crystal & method & remark & result \\
\hline
amorphous Ti51Ta49 oxide & r2SCAN & a learned potential made the glass & static relative permittivity εr 24.5 \\
amorphous Sb17Ge9Se64Te10 & r2SCAN+rVV10 & a learned potential made the glass & gravimetric density 4.863 g/cc; Young's modulus (Y) 18.6 GPa; mean coordination 2.44; mean bond distance 2.538 Å; energy of formation ΔEf -0.106 eV/atom \\
amorphous Al66Hf21Si13 oxide & r2SCAN & a learned potential made the glass & static relative permittivity εr 10.3 \\
amorphous Co-B-Zr (13 at.% B and 11 at.% Zr, balance Co) & r2SCAN & a learned potential made the glass & gravimetric density 8.236 g/cc; mean coordination 12.2; mean bond distance 2.517 Å; energy of formation ΔEf -0.0278 eV/atom \\
amorphous aluminum boron silicon oxide (Al0.56B0.25Si0.19O1.595) & r2SCAN+rVV10 & a learned potential made the glass & gravimetric density 2.724 g/cc; Young's modulus (Y) 97.7 GPa; average cation coordination 4.08; mean bond distance 1.694 Å; energy of formation ΔEf -2.97 eV/atom \\
amorphous Al$_{0.23}$Ge$_{0.17}$Te$_{0.6}$O$_x$ & r2SCAN & a learned potential made the glass & static relative permittivity εr 14.1 \\
amorphous tin germanium tungsten oxide (Sn0.59Ge0.3W0.11O2.11) & r2SCAN with HSE06's shift & a learned potential made the glass & theoretical E_Tauc 3.16 eV; real part of the refractive index at 633 nm 1.945 \\
amorphous aluminum strontium silicon oxide (Al0.64Sr0.27Si0.09O1.41) & r2SCAN+rVV10 & a learned potential made the glass & gravimetric density 3.376 g/cc; Young's modulus (Y) 90.4 GPa; average cation coordination 4.98; mean bond distance 2.094 Å; energy of formation ΔEf -3.24 eV/atom \\
amorphous Te-Sb-Si (18 at.% Sb and 15 at.% Si, balance Te) & a learned potential & - & specific mass 5.151 g/cc; number density of atoms 27.79 atoms/nm³; mean coordination number ⟨r⟩ 2.709 \\
amorphous Si-Na-O (cation ratio Si:Na = 85:15) & r2SCAN+rVV10 & a learned potential made the glass & gravimetric density 2.250 g/cc; Young's modulus (Y) 61.4 GPa; average cation coordination 4.12; mean bond distance 1.758 Å; energy of formation ΔEf -2.91 eV/atom \\
amorphous zirconium niobium oxide (Zr0.72Nb0.28O2.14) & r2SCAN with HSE06's shift & a learned potential made the glass & theoretical E_Tauc 4.36 eV; real part of the refractive index at 633 nm 2.240 \\
amorphous Si34.3La6O23.9N35.8 & r2SCAN+rVV10 & a learned potential made the glass & gravimetric density 3.509 g/cc; Young's modulus (Y) 139 GPa; average cation coordination 4.42; mean bond distance 1.922 Å; energy of formation ΔEf -1.87 eV/atom \\
amorphous Te-As-Ge-Ga (17 at.% As, 11 at.% Ge and 6 at.% Ga, balance Te) & r2SCAN with HSE06's shift & a learned potential made the glass; this method failed a lab check: Tauc gap, between like materials & theoretical E_Tauc 0.735 eV \\
amorphous Te-As-Se (28 at.% As and 7 at.% Se, balance Te) & r2SCAN with HSE06's shift & a learned potential made the glass & real part of the refractive index at 1550 nm 4.405 \\
amorphous Se-Ag-Si (24 at.% Ag and 21 at.% Si, balance Se) & r2SCAN+rVV10 & a learned potential made the glass & gravimetric density 5.054 g/cc; Young's modulus (Y) 28.8 GPa; mean coordination 3.64; mean bond distance 2.530 Å; energy of formation ΔEf -0.267 eV/atom \\
amorphous Si-Mg-Al-O (cation ratio Si:Mg:Al = 77:15:8) & r2SCAN+rVV10 & a learned potential made the glass & gravimetric density 2.387 g/cc; Young's modulus (Y) 69.5 GPa; average cation coordination 4.06; mean bond distance 1.694 Å; energy of formation ΔEf -2.97 eV/atom \\
amorphous Hf69Si23Al8 oxide & r2SCAN & a learned potential made the glass & static relative permittivity εr 13.5 \\
amorphous Se-Te-Ge (23 at.% Te and 22 at.% Ge, balance Se) & r2SCAN with HSE06's shift & a learned potential made the glass & real part of the refractive index at 1550 nm 2.884 \\
amorphous tantalum aluminum silicon titanium oxide (Ta0.59Al0.21Si0.14Ti0.06O2.19) & r2SCAN with HSE06's shift & a learned potential made the glass & theoretical E_Tauc 4.65 eV; real part of the refractive index at 633 nm 1.976 \\
amorphous Se-Sb-Ge (22 at.% Sb and 13 at.% Ge, balance Se) & r2SCAN with HSE06's shift & a learned potential made the glass; this method failed a lab check: Tauc gap, between like materials & theoretical E_Tauc 1.64 eV \\
amorphous Te-Ga-Si-Ge (15 at.% Ga, 9 at.% Si and 7 at.% Ge, balance Te) & r2SCAN+D3 & a learned potential made the glass & theoretical band gap Eg excluding band-tail states 0.96 eV \\
amorphous Mo-B-W (37 at.% B and 18 at.% W, balance Mo) & r2SCAN & a learned potential made the glass & gravimetric density 10.80 g/cc; mean coordination 11.5; mean bond distance 2.602 Å; energy of formation ΔEf -0.0276 eV/atom \\
amorphous tin indium gallium silicon oxide (Sn0.35In0.26Ga0.24Si0.15O1.75) & r2SCAN & a learned potential made the glass & static relative permittivity εr 12.2 \\
amorphous Ni-P-Co-Al (24 at.% P, 20 at.% Co and 14 at.% Al, balance Ni) & r2SCAN & a learned potential made the glass & gravimetric density 6.984 g/cc; mean coordination 11.4; mean bond distance 2.487 Å; energy of formation ΔEf -0.389 eV/atom \\